First-principles data

According to r2SCAN, kappa-Al2O3 (+2.4% biaxial strain in the (010) plane) (remark: doubtful) has a hole effective mass (harmonic mean over directions) of 2.391 m0 and a strain energy of 12.37 meV/atom.